With optB88-vdW//rev-vdW-DF2, we obtain for SiOH adsorbed on Ru(10-11) (remark: the same calculation in rev-vdW-DF2 missed its lab check) a reaction energy to form it from the gases H2O, SiH4 and H2 of -3.16 eV.
Calculations on the CNC(CH2)NC/Rh(111) adsorption system with optB88-vdW//rev-vdW-DF2 (remark: the same calculation in rev-vdW-DF2 missed its lab check) yield a reaction energy to form it from the gases CH4, NH3 and H2 of 5.88 eV.
Calculations on the CC(O)CC(C)O/Mo(321) adsorption system with RPBE//rev-vdW-DF2 (remark: the same calculation in rev-vdW-DF2 missed its lab check) yield a reaction energy to form it from the gases CH4, H2O and H2 of 6.86 eV.
With HISS, we obtain for F_i in a-InGaZnO4 (quench rate 270 K/ps) (site occupied as fluoride at defect charge -1, F lying 2.09 Å from one Zn and 2.17 and 2.23 Å from two In cations, electron chemical potential at the CBM, ½F2 reference state) (remark: a learned potential made the glass; not checked against measurements; one site in one model; includes a lasting rearrangement of the glass) a defect formation energy, q = -1 of -4.35 eV.